r2SCAN run on LaScPd2 in P4/mmm finished: interband contribution to ε_2 at 0.5 eV = 43, interband contribution to ε_2 at 0.75 eV = 22, interband contribution to ε_2 at 1 eV = 15, interband contribution to ε_2 at 1.25 eV = 18, interband contribution to ε_2 at 1.5 eV = 18, interband contribution to ε_2 at 2 eV = 14